Relaxed structures from a DFT study of these cases:
- an N vacancy with added 2 F near the interface of pseudomorphic Al0.25Ga0.75N on GaN(0001)
- an N vacancy near the interface of pseudomorphic Al0.25Ga0.75N on GaN(0001)

They can include metastable forms and reference structures, such as a clean host or a free molecule. Learned potentials proposed many of the starting structures, and made any amorphous part.

A periodic cell (Al20F2Ga140N159, charge +1), relaxed in HSE06:
321
Lattice="12.7344 0 0 0 11.0283 0 0 0 25.7721" pbc="T T T"
N 3.181 1.837 0.666
N 6.364 1.838 0.709
N 9.545 1.834 0.662
N 12.73 1.837 0.71
N 1.586 4.592 0.713
N 4.773 4.592 0.712
N 7.952 4.593 0.707
N 11.14 4.592 0.71
N 3.179 7.352 0.713
N 6.363 7.351 0.666
N 9.545 7.353 0.708
N 12.732 7.35 0.666
N 1.59 10.104 0.708
N 4.77 10.105 0.711
N 7.957 10.106 0.711
N 11.136 10.104 0.708
Ga 1.594 0.917 1.321
Ga 4.768 0.918 1.327
Ga 7.959 0.918 1.328
Ga 11.13 0.917 1.322
Ga 3.18 3.668 1.329
Ga 6.364 3.673 1.339
Ga 9.543 3.666 1.321
Ga 12.73 3.674 1.34
Ga 1.583 6.434 1.329
Ga 4.777 6.435 1.327
Ga 7.949 6.434 1.328
Ga 11.142 6.437 1.322
Ga 3.18 9.188 1.342
Ga 6.363 9.182 1.33
Ga 9.546 9.188 1.341
Ga 12.73 9.183 1.327
N 1.59 0.91 3.278
N 4.769 0.914 3.286
N 7.952 0.914 3.287
N 11.127 0.909 3.279
N 3.178 3.669 3.292
N 6.361 3.67 3.293
N 9.537 3.666 3.277
N 12.726 3.67 3.298
N 1.584 6.431 3.294
N 4.772 6.433 3.287
N 7.95 6.43 3.288
N 11.136 6.436 3.28
N 3.178 9.187 3.299
N 6.361 9.183 3.29
N 9.542 9.185 3.296
N 12.728 9.184 3.288
Ga 3.178 1.826 3.911
Ga 6.361 1.832 3.918
Ga 9.542 1.832 3.916
Ga 12.725 1.817 3.894
Ga 1.586 4.591 3.913
Ga 4.774 4.595 3.909
Ga 7.951 4.591 3.915
Ga 11.121 4.597 3.893
Ga 3.181 7.349 3.917
Ga 6.362 7.349 3.924
Ga 9.542 7.347 3.918
Ga 12.725 7.35 3.917
Ga 1.585 10.104 3.92
Ga 4.772 10.105 3.921
Ga 7.951 10.105 3.92
Ga 11.134 10.102 3.917
N 12.72 1.802 5.847
N 11.106 4.601 5.845
N 3.176 1.82 5.87
N 6.358 1.832 5.879
N 9.54 1.83 5.875
N 1.58 4.585 5.893
N 4.777 4.596 5.87
N 7.947 4.591 5.875
N 6.359 7.347 5.884
N 9.541 7.345 5.879
N 12.724 7.349 5.881
N 3.18 7.35 5.882
N 1.583 10.103 5.883
N 4.771 10.104 5.883
N 7.95 10.103 5.88
N 11.132 10.094 5.878
Ga 12.675 3.641 6.413
Ga 1.581 0.913 6.507
Ga 4.771 0.911 6.511
Ga 7.949 0.911 6.51
Ga 11.125 0.902 6.501
Ga 3.204 3.654 6.462
Ga 6.363 3.669 6.506
Ga 9.532 3.668 6.499
Ga 1.585 6.446 6.482
Ga 4.771 6.43 6.515
Ga 7.951 6.427 6.51
Ga 11.13 6.428 6.503
Ga 3.178 9.191 6.512
Ga 6.362 9.184 6.513
Ga 9.539 9.18 6.51
Ga 12.725 9.188 6.513
N 12.646 3.627 8.348
N 3.197 3.663 8.434
N 1.581 0.923 8.476
N 4.765 0.92 8.474
N 7.946 0.909 8.47
N 11.12 0.894 8.46
N 6.359 3.67 8.468
N 9.53 3.664 8.461
N 1.587 6.416 8.483
N 4.765 6.43 8.481
N 7.952 6.427 8.471
N 11.141 6.426 8.471
N 3.175 9.191 8.474
N 6.36 9.184 8.473
N 9.539 9.174 8.472
N 12.732 9.179 8.479
Ga 1.539 4.533 8.746
Ga 3.175 1.838 9.105
Ga 6.362 1.833 9.105
Ga 9.537 1.826 9.097
Ga 12.703 1.815 9.088
Ga 4.777 4.594 9.1
Ga 7.951 4.591 9.096
Ga 11.119 4.583 9.068
Ga 6.364 7.349 9.11
Ga 9.544 7.34 9.108
Ga 12.729 7.342 9.105
Ga 3.185 7.357 9.115
Ga 1.585 10.11 9.11
Ga 4.776 10.111 9.1
Ga 7.952 10.101 9.107
Ga 11.128 10.091 9.098
F 1.242 3.819 10.501
N 11.137 4.591 11.042
N 12.662 1.722 11.064
N 3.192 1.837 11.074
N 6.377 1.844 11.068
N 9.54 1.831 11.058
N 4.843 4.596 11.06
N 7.984 4.604 11.056
N 9.564 7.329 11.069
N 0.012 7.354 11.072
N 6.373 7.35 11.068
N 3.235 7.456 11.069
N 1.591 10.12 11.075
N 4.812 10.139 11.06
N 7.96 10.102 11.069
N 11.116 10.072 11.059
Ga 1.581 0.924 11.72
Ga 4.806 0.915 11.72
Ga 7.957 0.91 11.71
Ga 11.082 0.854 11.718
Ga 12.524 3.498 11.722
Ga 6.428 3.679 11.699
Ga 9.534 3.666 11.703
Ga 4.779 6.443 11.721
Ga 7.963 6.433 11.711
Ga 11.154 6.426 11.724
Ga 6.377 9.184 11.713
Ga 9.536 9.163 11.703
Ga 12.712 9.227 11.716
Ga 3.228 9.276 11.707
Ga 3.442 3.564 11.832
F 2.321 5.102 11.817
Ga 1.638 6.823 11.882
N 0.035 3.69 13.604
N 6.391 3.683 13.648
N 9.553 9.192 13.65
N 1.632 0.945 13.677
N 4.761 0.94 13.677
N 7.997 0.94 13.67
N 11.113 0.943 13.675
N 3.239 3.607 13.741
N 9.573 3.648 13.662
N 4.806 6.456 13.681
N 7.936 6.452 13.67
N 11.183 6.46 13.678
N 3.197 9.218 13.655
N 6.373 9.158 13.672
N 12.729 9.177 13.675
N 1.554 6.554 13.778
Ga 0.012 1.838 14.3
Al 3.2 1.814 14.322
Ga 6.381 1.847 14.301
Al 9.554 1.845 14.281
Ga 1.63 4.632 14.259
Ga 4.817 4.607 14.331
Ga 7.977 4.601 14.299
Ga 11.159 4.608 14.296
Ga 3.22 7.396 14.349
Al 6.377 7.356 14.282
Ga 9.55 7.358 14.299
Al 12.708 7.394 14.338
Ga 1.597 10.117 14.304
Ga 4.793 10.118 14.308
Ga 7.965 10.112 14.296
Ga 11.133 10.119 14.306
N 3.191 1.832 16.2
N 9.556 1.847 16.171
N 0.007 1.884 16.243
N 1.571 4.59 16.221
N 7.941 4.583 16.249
N 11.186 4.584 16.24
N 6.375 7.358 16.174
N 9.554 7.392 16.249
N 12.723 7.371 16.211
N 7.995 10.098 16.248
N 6.375 1.88 16.251
N 4.822 4.588 16.269
N 3.201 7.403 16.282
N 1.625 10.098 16.255
N 4.754 10.099 16.257
N 11.114 10.102 16.254
Al 0.015 3.688 16.847
Ga 1.602 0.927 16.869
Ga 4.782 0.928 16.872
Ga 7.973 0.928 16.858
Ga 11.138 0.934 16.858
Ga 3.19 3.675 16.854
Al 6.381 3.68 16.862
Ga 9.561 3.673 16.857
Ga 1.588 6.448 16.856
Ga 4.798 6.447 16.877
Ga 7.957 6.443 16.86
Ga 11.146 6.442 16.871
Ga 0 9.199 16.877
Al 3.191 9.206 16.87
Ga 6.375 9.186 16.862
Al 9.554 9.196 16.856
N 0.007 3.683 18.735
N 6.375 3.68 18.747
N 9.555 9.194 18.743
N 1.625 0.944 18.816
N 4.75 0.943 18.819
N 7.997 0.942 18.81
N 11.115 0.945 18.808
N 3.187 3.645 18.807
N 9.558 3.644 18.808
N 1.563 6.457 18.809
N 4.814 6.458 18.822
N 7.93 6.456 18.811
N 11.175 6.454 18.817
N 0.003 9.162 18.822
N 3.187 9.201 18.754
N 6.372 9.157 18.813
Al 3.188 1.845 19.416
Al 9.555 1.843 19.415
Ga 0.003 1.854 19.419
Ga 6.374 1.85 19.422
Ga 1.59 4.597 19.419
Ga 4.787 4.594 19.42
Ga 7.959 4.596 19.42
Ga 11.156 4.594 19.419
Al 0.003 7.357 19.416
Ga 3.186 7.366 19.42
Al 6.373 7.357 19.422
Ga 9.553 7.365 19.421
Ga 1.601 10.113 19.428
Ga 4.775 10.11 19.425
Ga 7.97 10.11 19.419
Ga 11.136 10.113 19.421
N 3.185 1.842 21.303
N 9.553 1.841 21.301
N 0.002 7.355 21.303
N 6.37 7.355 21.307
N 0.001 1.88 21.372
N 6.37 1.878 21.374
N 1.561 4.579 21.372
N 4.809 4.579 21.373
N 7.929 4.579 21.372
N 11.177 4.578 21.372
N 3.185 7.392 21.374
N 9.552 7.393 21.374
N 1.625 10.095 21.378
N 4.745 10.093 21.376
N 7.993 10.094 21.372
N 11.111 10.095 21.373
Ga 1.601 0.928 21.977
Ga 4.769 0.927 21.976
Ga 7.968 0.926 21.976
Ga 11.136 0.927 21.976
Al 0.002 3.679 21.978
Ga 3.185 3.67 21.976
Al 6.369 3.679 21.977
Ga 9.553 3.67 21.976
Ga 1.585 6.44 21.976
Ga 4.784 6.44 21.976
Ga 7.953 6.44 21.977
Ga 11.152 6.44 21.975
Ga 0 9.184 21.976
Al 3.185 9.192 21.979
Ga 6.369 9.184 21.978
Al 9.551 9.193 21.977
N 1.625 0.94 23.931
N 4.74 0.939 23.931
N 7.992 0.939 23.929
N 11.107 0.939 23.93
N 3.182 3.637 23.931
N 9.55 3.637 23.93
N -0.001 3.677 23.869
N 6.365 3.677 23.868
N 1.557 6.453 23.931
N 4.808 6.453 23.931
N 7.923 6.453 23.93
N 11.175 6.453 23.93
N 3.183 9.19 23.869
N 6.366 9.151 23.932
N 9.549 9.191 23.867
N 12.733 9.15 23.93
Al 3.183 1.839 24.539
Ga 6.366 1.843 24.528
Al 9.549 1.837 24.536
Ga 12.733 1.843 24.529
Ga 1.586 4.593 24.53
Ga 4.778 4.593 24.53
Ga 7.953 4.593 24.527
Ga 11.145 4.593 24.529
Al -0.001 7.352 24.538
Ga 3.182 7.357 24.53
Al 6.366 7.353 24.539
Ga 9.549 7.358 24.528
Ga 1.595 10.106 24.527
Ga 4.77 10.107 24.53
Ga 7.962 10.107 24.53
Ga 11.136 10.106 24.527

A periodic cell (Al20F2Ga140N159, net moment 1 μB), relaxed in HSE06:
321
Lattice="12.7344 0 0 0 11.0283 0 0 0 25.7721" pbc="T T T"
N 3.181 1.837 0.661
N 6.364 1.838 0.704
N 9.545 1.835 0.658
N 12.73 1.837 0.706
N 1.586 4.592 0.708
N 4.773 4.593 0.707
N 7.952 4.593 0.703
N 11.14 4.592 0.706
N 3.18 7.353 0.708
N 6.364 7.351 0.662
N 9.545 7.353 0.704
N 12.732 7.351 0.661
N 1.59 10.104 0.703
N 4.77 10.105 0.707
N 7.957 10.106 0.706
N 11.136 10.104 0.704
Ga 1.594 0.917 1.32
Ga 4.768 0.919 1.326
Ga 7.959 0.919 1.327
Ga 11.13 0.917 1.321
Ga 3.18 3.668 1.327
Ga 6.364 3.673 1.338
Ga 9.543 3.667 1.32
Ga 12.73 3.674 1.338
Ga 1.583 6.435 1.328
Ga 4.777 6.435 1.326
Ga 7.949 6.434 1.327
Ga 11.142 6.437 1.321
Ga 3.18 9.189 1.341
Ga 6.363 9.182 1.329
Ga 9.546 9.188 1.34
Ga 12.73 9.183 1.326
N 1.59 0.91 3.273
N 4.77 0.914 3.281
N 7.952 0.914 3.283
N 11.127 0.91 3.274
N 3.178 3.669 3.287
N 6.361 3.67 3.288
N 9.537 3.666 3.273
N 12.726 3.67 3.293
N 1.584 6.431 3.288
N 4.772 6.433 3.282
N 7.95 6.43 3.283
N 11.136 6.436 3.275
N 3.178 9.187 3.293
N 6.361 9.183 3.285
N 9.542 9.185 3.291
N 12.729 9.185 3.283
Ga 3.178 1.826 3.91
Ga 6.361 1.832 3.918
Ga 9.542 1.832 3.916
Ga 12.725 1.818 3.894
Ga 1.586 4.591 3.912
Ga 4.774 4.595 3.909
Ga 7.951 4.591 3.915
Ga 11.121 4.597 3.893
Ga 3.181 7.349 3.916
Ga 6.362 7.349 3.924
Ga 9.542 7.348 3.918
Ga 12.725 7.35 3.916
Ga 1.585 10.104 3.919
Ga 4.772 10.105 3.921
Ga 7.951 10.105 3.92
Ga 11.135 10.102 3.917
N 12.72 1.803 5.843
N 11.106 4.601 5.841
N 3.176 1.82 5.866
N 6.358 1.832 5.876
N 9.54 1.83 5.872
N 1.58 4.585 5.887
N 4.777 4.596 5.865
N 7.947 4.592 5.872
N 6.359 7.347 5.881
N 9.54 7.345 5.875
N 12.723 7.349 5.876
N 3.18 7.35 5.878
N 1.583 10.103 5.879
N 4.771 10.104 5.879
N 7.95 10.103 5.877
N 11.132 10.094 5.875
Ga 12.676 3.642 6.415
Ga 1.581 0.913 6.508
Ga 4.771 0.911 6.513
Ga 7.949 0.911 6.511
Ga 11.126 0.902 6.502
Ga 3.204 3.655 6.462
Ga 6.363 3.669 6.508
Ga 9.532 3.668 6.5
Ga 1.585 6.446 6.483
Ga 4.77 6.43 6.516
Ga 7.951 6.427 6.512
Ga 11.13 6.428 6.504
Ga 3.178 9.191 6.514
Ga 6.361 9.184 6.515
Ga 9.539 9.18 6.512
Ga 12.726 9.188 6.514
N 12.647 3.627 8.348
N 3.199 3.662 8.431
N 1.581 0.923 8.475
N 4.766 0.92 8.473
N 7.947 0.909 8.47
N 11.12 0.894 8.459
N 6.36 3.67 8.468
N 9.531 3.664 8.46
N 1.588 6.417 8.48
N 4.766 6.43 8.48
N 7.953 6.427 8.471
N 11.141 6.426 8.469
N 3.176 9.191 8.474
N 6.361 9.184 8.473
N 9.539 9.174 8.472
N 12.732 9.179 8.478
Ga 1.541 4.534 8.75
Ga 3.176 1.837 9.106
Ga 6.362 1.833 9.107
Ga 9.538 1.826 9.099
Ga 12.704 1.814 9.091
Ga 4.776 4.594 9.102
Ga 7.952 4.591 9.099
Ga 11.121 4.584 9.07
Ga 6.365 7.349 9.112
Ga 9.544 7.34 9.11
Ga 12.729 7.342 9.107
Ga 3.185 7.357 9.117
Ga 1.585 10.11 9.112
Ga 4.776 10.11 9.102
Ga 7.952 10.101 9.11
Ga 11.128 10.091 9.101
F 1.256 3.807 10.5
N 11.137 4.591 11.044
N 12.662 1.722 11.066
N 3.192 1.834 11.076
N 6.377 1.843 11.071
N 9.538 1.831 11.061
N 4.84 4.597 11.063
N 7.983 4.604 11.06
N 6.373 7.35 11.07
N 9.562 7.329 11.072
N 0.009 7.355 11.074
N 3.235 7.454 11.072
N 1.59 10.119 11.078
N 4.812 10.138 11.063
N 7.959 10.102 11.072
N 11.115 10.073 11.062
Ga 1.581 0.924 11.721
Ga 4.805 0.914 11.722
Ga 7.957 0.91 11.712
Ga 11.081 0.855 11.72
Ga 12.529 3.501 11.723
Ga 6.426 3.678 11.701
Ga 9.535 3.666 11.705
Ga 4.779 6.443 11.723
Ga 7.962 6.433 11.713
Ga 11.154 6.426 11.726
Ga 6.377 9.183 11.715
Ga 9.535 9.163 11.705
Ga 12.712 9.226 11.718
Ga 3.227 9.275 11.709
Ga 3.439 3.563 11.834
F 2.311 5.099 11.83
Ga 1.635 6.823 11.884
N 0.035 3.69 13.61
N 1.632 0.945 13.682
N 4.762 0.94 13.683
N 7.997 0.94 13.675
N 11.113 0.943 13.681
N 3.24 3.607 13.748
N 9.573 3.648 13.668
N 6.391 3.683 13.653
N 4.806 6.456 13.686
N 7.935 6.452 13.676
N 11.183 6.46 13.684
N 3.198 9.218 13.661
N 6.374 9.157 13.678
N 9.553 9.191 13.655
N 12.729 9.178 13.681
N 1.554 6.555 13.785
Ga 0.012 1.839 14.301
Al 3.2 1.814 14.323
Ga 6.381 1.848 14.302
Al 9.555 1.845 14.283
Ga 1.63 4.632 14.26
Ga 4.817 4.607 14.332
Ga 7.978 4.601 14.3
Ga 11.16 4.608 14.297
Al 6.376 7.356 14.284
Ga 9.55 7.358 14.3
Al 12.707 7.395 14.34
Ga 1.597 10.116 14.305
Ga 4.794 10.118 14.31
Ga 7.966 10.112 14.297
Ga 11.133 10.119 14.308
Ga 3.22 7.396 14.35
N 3.191 1.832 16.204
N 9.555 1.847 16.175
N 0.006 1.884 16.248
N 1.571 4.59 16.227
N 11.186 4.584 16.246
N 6.374 7.358 16.178
N 12.722 7.371 16.215
N 6.375 1.881 16.256
N 4.822 4.588 16.274
N 7.94 4.583 16.254
N 3.201 7.403 16.287
N 9.554 7.393 16.255
N 1.625 10.097 16.26
N 4.754 10.099 16.262
N 7.994 10.098 16.253
N 11.113 10.102 16.259
Al 0.014 3.688 16.848
Ga 1.601 0.927 16.869
Ga 4.782 0.928 16.872
Ga 7.973 0.928 16.858
Ga 11.138 0.935 16.858
Ga 3.189 3.675 16.854
Al 6.381 3.68 16.863
Ga 9.561 3.673 16.857
Ga 1.588 6.448 16.856
Ga 4.797 6.447 16.877
Ga 7.957 6.443 16.86
Ga 11.146 6.442 16.87
Ga 0 9.2 16.877
Al 3.191 9.206 16.871
Ga 6.375 9.186 16.861
Al 9.553 9.196 16.856
N 0.007 3.683 18.738
N 6.375 3.68 18.75
N 9.554 9.194 18.745
N 1.626 0.944 18.819
N 4.75 0.943 18.822
N 7.997 0.942 18.812
N 11.114 0.945 18.811
N 3.187 3.645 18.81
N 9.558 3.644 18.811
N 1.563 6.457 18.812
N 4.814 6.458 18.825
N 7.93 6.457 18.814
N 11.175 6.454 18.82
N 0.003 9.162 18.825
N 3.187 9.201 18.756
N 6.372 9.157 18.816
Al 3.188 1.845 19.416
Al 9.555 1.843 19.415
Ga 0.003 1.854 19.417
Ga 6.374 1.85 19.421
Ga 1.591 4.598 19.417
Ga 4.787 4.594 19.418
Ga 7.959 4.596 19.418
Ga 11.155 4.594 19.418
Al 0.003 7.357 19.416
Ga 3.186 7.366 19.419
Al 6.373 7.357 19.421
Ga 9.553 7.365 19.42
Ga 1.601 10.113 19.427
Ga 4.775 10.11 19.424
Ga 7.97 10.11 19.417
Ga 11.136 10.113 19.42
N 3.185 1.842 21.302
N 9.552 1.841 21.301
N 0.002 7.355 21.302
N 6.37 7.356 21.306
N 0.001 1.88 21.372
N 6.37 1.878 21.374
N 1.561 4.579 21.371
N 4.809 4.579 21.373
N 7.929 4.579 21.372
N 11.177 4.579 21.372
N 3.185 7.392 21.373
N 9.552 7.393 21.373
N 1.625 10.095 21.378
N 4.745 10.093 21.376
N 7.993 10.094 21.372
N 11.11 10.095 21.373
Ga 1.601 0.928 21.975
Ga 4.769 0.927 21.974
Ga 7.968 0.926 21.974
Ga 11.136 0.927 21.974
Al 0.002 3.679 21.976
Ga 3.185 3.67 21.974
Al 6.369 3.679 21.975
Ga 9.553 3.67 21.974
Ga 1.585 6.44 21.974
Ga 4.784 6.44 21.974
Ga 7.953 6.44 21.975
Ga 11.152 6.44 21.973
Ga 0 9.184 21.974
Al 3.185 9.193 21.977
Ga 6.369 9.184 21.976
Al 9.551 9.193 21.975
N 1.625 0.94 23.928
N 4.74 0.939 23.928
N 7.992 0.939 23.926
N 11.107 0.939 23.927
N 3.182 3.637 23.928
N 9.55 3.637 23.927
N -0.001 3.677 23.866
N 6.366 3.677 23.865
N 1.557 6.453 23.928
N 4.808 6.454 23.928
N 7.923 6.454 23.927
N 11.176 6.454 23.927
N 3.183 9.19 23.866
N 6.366 9.151 23.929
N 9.549 9.191 23.865
N 12.733 9.15 23.927
Al 3.183 1.839 24.536
Ga 6.366 1.843 24.526
Al 9.549 1.838 24.534
Ga 12.733 1.843 24.527
Ga 1.586 4.593 24.528
Ga 4.778 4.593 24.528
Ga 7.953 4.593 24.526
Ga 11.145 4.593 24.527
Al -0.001 7.352 24.536
Ga 3.182 7.357 24.529
Al 6.366 7.353 24.537
Ga 9.549 7.358 24.526
Ga 1.595 10.106 24.525
Ga 4.77 10.107 24.528
Ga 7.962 10.107 24.528
Ga 11.136 10.106 24.526
